DFT results

TaMoSe4 (space group No. 187), uniaxial strain ∥ [11-20]: +0.8% by DFT-PBEsol => near-Fermi-level density of states (DOS, window half-width ≈ 0.2 eV) 0.425 states/eV per atom